DFT results

formula & symmetry & system & method & remark & result \\
\hline
trigonal ordered AlTe₀.₅Se₀.₅ & P3m1, no. 156 & Cd atom occupying an Al lattice site (site 2 of 4), 1 of 16 replaced & PBEsol+D3(BJ) & doubtful: it includes the strain energy of another functional's geometry & ΔE_sub 0.64 eV \\
tetragonal AgAl₄ & I4/mmm, no. 139 & Cd atom occupying an Ag lattice site, 1 of 5 replaced & WC & doubtful & density of electronic states g(E) within roughly 0.4 eV on either side of the Fermi level 0.356 states/eV per atom \\
tetragonal BeHg₃S₄ (100) surface & I4̄2m, no. 121 & 5.6 Å thick & r²SCAN+D3(BJ) & - & theoretical VBM–CBM gap 1.30 eV \\
orthorhombic GaAl₂NP₂ & Imm2, no. 44 & - & r²SCAN-L & - & atomic volume 16.7 Å3/atom \\